Calculated properties

We ran r2SCAN on rhombohedral In₂O₃ and found that its average lattice thermal conductivity κL at 300 K without isotope scattering (Boltzmann transport equation, r2SCAN) is 15.97 W m-1 K-1 and its r2SCAN BTE 4ph share of heat-carrying phonon scattering at T = 300 K is 4 %.
We ran r2SCAN+rVV10 on ordered SnSe₀.₅S₁.₅ [#166] (temperature: 300) and found that its average lattice thermal conductivity κL at 300 K without isotope scattering (Boltzmann transport equation, r2SCAN) is 8.11 W m-1 K-1, its r2SCAN BTE 4ph share of heat-carrying phonon scattering at T = 300 K is 5 % and its Λ50 at 300 K (phonon BTE, r2SCAN) is 45.8 nm.